Computed values

Sc-atom interstitial in amorphous SiCN:H film material with hydrogen concentration of 39 at.%, averaged over the lowest-energy site in each cell by PBEsol on r2SCAN geometries (remark: not checked against measurements; the glass is a bond-switching model) -> E(3+/+) - E$_{VBM}$ 0.02 eV, E(+/0) - E$_{VBM}$ 2.43 eV
As substituting for Se in free-standing monolayer 1T-ZrSe$_2$ by DFT-HSE06 (remark: a shallow level, mostly set by the cell's size; depends on the cell's size; one charge is never the lowest in HSE06 (negative U); such values missed their lab check) -> E(0/−) - E$_{VBM}$ 0.23 eV, E$_{CBM}$ - E(0/−) 0.98 eV, (0/-1) charge transition level relative to the vacuum level -5.95 eV
β-Si3N4 (P63/m), interstitial Si, net spin 0 μB at charge 0 and 1 μB at charge -1 by HISS (remark: the spin is unsure; this method missed its lab check) -> E(0/−) - E$_{VBM}$ 4.60 eV, E$_{CBM}$ - E(0/−) 2.03 eV
c-Si, carbon-arsenic pair (C$_{i}$–As$_{Si}$), net magnetization 0 μB (q = +1), 1 μB (q = 0), metastable geometry for q = 0 by HISS (remark: this method missed its lab check) -> E(+/0) - E$_{VBM}$ 0.97 eV, E$_{CBM}$ - E(+/0) 0.45 eV
h-BN, substitutional bromine impurity at the nitrogen site (Br$_{N}$) by r2SCAN+rVV10 with HSE06 band edges (remark: the host's gap may be too narrow) -> E(+/0) - E$_{VBM}$ 2.16 eV, E$_{CBM}$ - E(+/0) 3.36 eV, E(0/2−) - E$_{VBM}$ 4.83 eV, E$_{CBM}$ - E(0/2−) 0.69 eV
vacancy of Sn beside a vacancy of S in free-standing monolayer 1T-SnS2 by r2SCAN+rVV10 + SOC (remark: one charge is never the lowest in HSE06 (negative U); an unsure charge correction; such values missed their lab check) -> E(−/2−) - E$_{VBM}$ 2.04 eV, E$_{CBM}$ - E(−/2−) -0.08 eV, (-1/-2) charge transition level relative to the vacuum level -5.07 eV
4H-SiC (P63mc), interstitial Si, net spin 1 μB at charge +1 and 0 μB at charge 0 by DFT-HSE06 (remark: a lower state was found; one charge is never the lowest (negative U)) -> E(+/0) - E$_{VBM}$ 1.83 eV, E$_{CBM}$ - E(+/0) 1.31 eV
ferroelectric orthorhombic HfO$_2$, substitutional silicon impurity at the hafnium site (Si$_{Hf}$), minimum-energy configuration at every charge state by DD-r2SCAN (remark: not checked against measurements) -> E(0/−) - E$_{VBM}$ 5.37 eV, d(E$_T$ − E$_V$)/dp, 0/-1 level 40 meV/GPa, pressure coefficient of E$_C$ − ε(0/-1) -29 meV/GPa
α-Al$_2$O$_3$ (#167), substitutional magnesium impurity at the aluminum site (Mg$_{Al}$), minimum-energy configuration at every charge state by HSEsol (remark: not checked against measurements) -> E(+/0) - E$_{VBM}$ 0.22 eV, d(E$_T$ − E$_V$)/dp, +1/0 level -10 meV/GPa, pressure coefficient of E$_C$ − ε(+1/0) 60 meV/GPa
Br substituting for S in free-standing monolayer 1T-HfS$_2$ by r2SCAN+rVV10 + SOC (remark: a shallow level, mostly set by the cell's size; depends on the cell's size; such values missed their lab check) -> E(+/0) - E$_{VBM}$ 1.33 eV, E$_{CBM}$ - E(+/0) 0.24 eV, (+1/0) charge transition level relative to the vacuum level -5.31 eV
zinc-blende CdS, substitutional tin impurity at the sulfur site (Sn$_{S}$) by DD-RSH-CAM -> E(4+/+) - E$_{VBM}$ 1.26 eV, E$_{CBM}$ - E(4+/+) 1.42 eV, E(+/0) - E$_{VBM}$ 1.83 eV, E$_{CBM}$ - E(+/0) 0.85 eV, E(0/−) - E$_{VBM}$ 2.37 eV, E$_{CBM}$ - E(0/−) 0.31 eV
substitutional defect Fe_S in an unsupported 2H-MoS$_2$ sheet one monolayer thick by DFT-HSE06 (remark: such values missed their lab check) -> E(+/0) - E$_{VBM}$ 0.84 eV, E$_{CBM}$ - E(+/0) 1.39 eV, (+1/0) charge transition level relative to the vacuum level -5.54 eV, E(0/−) - E$_{VBM}$ 1.81 eV, E$_{CBM}$ - E(0/−) 0.42 eV, (0/-1) charge transition level relative to the vacuum level -4.57 eV
bixbyite Y$_2$O$_3$, substitutional calcium impurity at the yttrium site (Ca$_{Y}$), substitutional site 8a, coordination number 6 with O ligands, mean bond length at the site 2.28 Å by DD-RSH-CAM (remark: a lower state may be missing; the host's gap may be too wide; this method missed its lab check) -> E(2+/0) - E$_{VBM}$ 1.47 eV, E$_{CBM}$ - E(2+/0) 5.61 eV, E(0/−) - E$_{VBM}$ 1.90 eV, E$_{CBM}$ - E(0/−) 5.18 eV
zinc-blende SiGe, boron interstitial (B$_{i}$), atomically ordered alloy, net magnetization 0 μB/cell (q = +1), 1 μB/cell (q = 0), metastable structure at q = +1 by DFT-HSE06 (remark: one charge is never the lowest (negative U)) -> E(+/0) - E$_{VBM}$ 0.61 eV, E$_{CBM}$ - E(+/0) 0.48 eV
a-In-Ga-Zn-O (In:Ga:Zn = 3:1:1) containing an O_i defect, O_a–O_b peroxo species when q = 0, r(O_a–In) = 2.19, 2.24 Å, r(O_b–Zn) = 2.05 Å, r(O_b–In) = 2.21, 2.22 Å by DFT-HSE06 (remark: a learned potential made the glass; not checked against measurements, and a related check on crystals missed; one site in one model) -> E(0/2−) - E$_{VBM}$ 1.63 eV
hafnon (HfSiO$_4$), substitutional bismuth impurity at the hafnium site (Bi$_{Hf}$), minimum-energy configuration at every charge state by DFT-HSE06 (remark: not checked against measurements) -> E(0/−) - E$_{VBM}$ 2.05 eV, d(E$_T$ − E$_V$)/dp, 0/-1 level 42 meV/GPa, pressure coefficient of E$_C$ − ε(0/-1) -17 meV/GPa
GeSi$_3$ (#115), substitutional titanium impurity at the silicon site (Ti$_{Si}$), at the 2g position of the ordered alloy, a site surrounded by 2 Si and 2 Ge atoms at 2.38 Å on average by DD-RSH-CAM (remark: less sure for a partly filled d or f shell; this method missed its lab check) -> E(0/−) - E$_{VBM}$ 0.70 eV, E$_{CBM}$ - E(0/−) 0.19 eV
Ga on W's site in free-standing monolayer 2H-WS2 by rev-vdW-DF2 (remark: such values missed their lab check) -> E(+/0) - E$_{VBM}$ -0.04 eV, E$_{CBM}$ - E(+/0) 1.90 eV, (+1/0) charge transition level relative to the vacuum level -5.97 eV, E(0/−) - E$_{VBM}$ 1.03 eV, E$_{CBM}$ - E(0/−) 0.83 eV, (0/-1) charge transition level relative to the vacuum level -4.89 eV
2H-WSe$_2$ (#194), chromium interstitial (Cr$_{i}$) by DD-RSH-CAM (remark: a lower state may be missing; a less sure level; less sure for a partly filled d or f shell; a charge may not be stable; this method missed its lab check) -> E(2+/+) - E$_{VBM}$ 0.25 eV, E$_{CBM}$ - E(2+/+) 1.26 eV
O substituting for S in free-standing monolayer 1T-PtS$_2$ by r2SCAN+rVV10 (remark: such values missed their lab check) -> E(0/−) - E$_{VBM}$ 2.34 eV, E$_{CBM}$ - E(0/−) -0.27 eV, (0/-1) charge transition level relative to the vacuum level -4.34 eV
anatase TiO$_2$ (#141), substitutional selenium impurity at the oxygen site (Se$_{O}$) by DD-RSH-CAM (remark: an unsure finite-size correction) -> E(6+/2+) - E$_{VBM}$ 3.10 eV, E$_{CBM}$ - E(6+/2+) 1.56 eV
wurtzite AlN (P63mc), As on N's site by r2SCAN with HSE06 band edges (remark: the host's gap may be too narrow) -> E(2+/+) - E$_{VBM}$ 0.74 eV, E$_{CBM}$ - E(2+/+) 4.86 eV, E(+/0) - E$_{VBM}$ 1.43 eV, E$_{CBM}$ - E(+/0) 4.17 eV
zinc-blende InAs (#216), substitutional rhenium impurity at the indium site (Re$_{In}$) by DFT-HSE06 (remark: spin-orbit coupling matters here, and is left out; less sure for a partly filled d or f shell; this method missed its lab check) -> E(+/0) - E$_{VBM}$ 0.38 eV, E$_{CBM}$ - E(+/0) 0.05 eV
substitutional defect Si_Se in an unsupported InSe sheet one monolayer thick by r2SCAN+rVV10 (remark: such values missed their lab check) -> E(2+/+) - E$_{VBM}$ -0.31 eV, E$_{CBM}$ - E(2+/+) 2.38 eV, (+2/+1) charge transition level relative to the vacuum level -6.58 eV, E(+/0) - E$_{VBM}$ 0.15 eV, E$_{CBM}$ - E(+/0) 1.92 eV, (+1/0) charge transition level relative to the vacuum level -6.12 eV